Simulation summary

gaseous Ta(NtBu)(NEtMe), name: (tert-butylimido)(ethylmethylamido)tantalum / B2GP-PLYP-D3(BJ)//ωB97X-D3(BJ) (remark: not checked against measurements) / IE_v: 5.97 eV / adiabatic IP (cation undergoes rearrangement): 5.70 eV / vertical electron affinity EA_v: 0.25 eV / EA_ad: 0.50 eV / vertical detachment energy of the anion: 1.05 eV
native cobalt oxide, modelled as wurtzite CoO(0001) with 5.7 bridging OH/nm², reaction MoCl5 → MoCl4* + Cl*, slab cell with a surface area of 1.40 nm² / r2SCAN+rVV10 (remark: other bonds change too) / Bader charge of the reacting Co atom at the transition state: 1.24 e / Bader charge of the reacting O atom at the transition state: -0.95 e / Bader charge of the reacting Mo atom at the transition state: 2.15 e / Bader charge of the reacting Cl atom at the transition state: -0.68 e
polar orthorhombic (Pca21) HfO2 with Si on 3.12% of the cation sites and uncompensated vacancies on 1.56% of the O sites, stress-free, one quasi-random Hf31SiO63 cell, uniform polarization reversal with oxygen crossing the cation planes, through Pbcm / HSE06 on r2SCAN+rVV10 geometries / calculated E_g (at the transition state): 2.32 eV
the reaction CH2C(O)CHCC* → CCCHCO* + CH2* on Co(0001) / harmonic transition-state theory on optB88-vdW//rev-vdW-DF2 (remark: the same calculation in rev-vdW-DF2 missed its lab check on barriers) / log10(k_1/s⁻¹), forward step, T = 200 °C: 6.3 / log10(k_1/s⁻¹), forward step, T = 300 °C: 7.5 / log10(k_1/s⁻¹), forward step, T = 400 °C: 8.4 / log₁₀(k_−1/s⁻¹), reverse step, per site with θ = 1 for each reacting adsorbate, T = 300 °C: 9.7
amorphous In-Ga-Zn-O (In:Ga:Zn = 4:2:3), In atom (bonded to 6 O at 2.13 to 2.28 Å), defect-free, melt-quenched sample 4 / r²SCAN (remark: such values missed their lab check, which had only other elements; a learned potential made the glass) / indium-115 quadrupolar coupling C_Q: -130 MHz / η_Q: 0.43
non-crystalline InGaZnO4 formed by cooling at 3 kelvin per picosecond, O atom (bonded to 4 In at 2.05 to 2.29 Å), defect-free, melt-quenched sample 4 / LAK on r2SCAN geometries (remark: such values missed their lab check; a learned potential made the glass) / ¹⁷O C_Q: -1.44 MHz
clean NiAl (110) facet, aniline adsorbed, 0.92 nm² supercell, gas pressure 10 Pa / transition-state theory on r2SCAN+rVV10 (remark: not checked against measurements) / log₁₀ of the equilibrium fractional surface coverage of the undissociated molecule at 250 °C, reactions excluded: -3.7
gallium arsenide (GaAs) (space group F-43m, cubic), arsenic recoil atom, E_PKA = 15.7 eV, one run, T = 0 K, 144 atoms, CN = 4 (Ga), initial velocity along [0.17 -1 0.01], 48° off the PKA→bonded neighbor vector, impact parameter b = 1.6 Å to Ga 4.4 Å ahead / r2SCAN molecular dynamics / final number of arsenic vacancies (V_As): 1 / final number of gallium vacancies (V_Ga): 0.00 / residual misplaced atom count (interstitial, shifted or anti-site): 3 / number of atoms relocated to another lattice site of their own species: 0.00 / final PKA displacement: 4.6 Å
the reaction cyclo[C(CHC)CHCHCHCH]* → CHCHCHC(CH)CHC* on Ru(0001) precovered with 3.9 O per nm², 1.02 nm² cell / rev-vdW-DF2 (remark: this method missed its lab check on clean surfaces' barriers; the layer rearranges into a higher form than its reference, and a lower one may exist) / forward barrier E_a,fwd, referenced to the adsorbed reactant: 1.13 eV / reverse activation barrier from the adsorbed product: 0.49 eV
pristine (10-10)-oriented slab of wurtzite-phase ZnO, surface Zn atom (bonded to 3 O, and to O of the adsorbate; 0.1 Å above the adsorbate-free surface's top heavy atom; one of 2 alike) beside the adsorbed product of the step MoO2Cl* → MoO2* + Cl* (earlier: MoO2Cl2 dissociates at its bond to Cl), 0.75 nm⁻² coverage / r2SCAN ΔSCF on r2SCAN+rVV10 geometries (remark: its lab check passed, but had no case like this; the product may have lower forms) / zinc 2p3/2 core-electron binding energy shift (ΔCEBE) from the same level in the substrate: -0.07 eV / Zn 2p3/2 initial-state shift vs. the substrate line: -0.11 eV / core-hole screening contribution to the Zn 2p3/2 BE shift relative to the substrate signal: 0.04 eV
monoclinic (P21/c) HfO2 with uncompensated vacancies on 1.56% of the O sites, clamped to the polar phase's (111) plane at 0% biaxial strain, in its own lowest orientation, Hf32O63 cell / r²SCAN (remark: not checked against measurements; the monoclinic phase is strongly distorted) / min(a_pc, b_pc, c_pc): 5.057 Å / intermediate-length cell edge in the pseudocubic setting: 5.174 Å / longest pseudocubic axis: 5.403 Å
reaction Ta((CH3)3CN)(N(CH3)2)(NH)* → Ta((CH3)3CN)(N(CH3)2)* + NH* on N-terminated ε-TaN(10-11) / r2SCAN+rVV10//rev-vdW-DF2 (remark: the same calculation in rev-vdW-DF2 missed its lab check) / forward barrier E_a,fwd, referenced to the adsorbed reactant: 1.10 eV
lone Cu adatom on the In-alloyed Mo(110) surface, with In in 25% of top-layer sites / transition-state theory on PBEsol with r2SCAN+rVV10's prefactor (remark: not checked against measurements; the added element's arrangement is assumed) / single-path hopping rate in the most favorable direction at 25 °C: 0.81 s⁻¹ / single-path hopping rate in the most favorable direction at 100 °C: 280 s⁻¹ / single-path hopping rate in the most favorable direction at 250 °C: 210000 s⁻¹ / single-path hopping rate in the most favorable direction at 400 °C: 8.4e+06 s⁻¹
wz-AlN with a cation-site B concentration of 8.33%, (0001) growth plane, -1% biaxial strain, disorder represented by a single quasi-random Al44B4N48 supercell / GGA-PBEsol (remark: the same calculation in HSE06 missed its lab check) / calculated E_g (counting any defect levels): 4.35 eV
interstitial H in amorphous In-Ga oxide (In:Ga = 3:1) / r²SCAN (remark: a learned potential made the glass; not checked against measurements) / standard deviation over sites of the lowest single-hop barrier for proton transfer to another O, charge +1: 0.23 eV
the gas-phase reaction GaEt3(OH2) → GaEt3 + H2O / ωB97M(2)//PBE0-D3(BJ) (remark: this method missed its lab check) / BDE at 298 K: 37.8 kJ mol⁻¹